First-principles data

Formula & Symmetry & Case & Method & Remark & Emission FWHM at 0 K for electron capture in charge state +3 [eV] \\
\hline
monoclinic HfO2 & P21/c & interstitial Ag, net spin 0 μB at charge +3 and 1 μB at charge +2 & r²SCAN & such values missed their lab check & 0.57 \\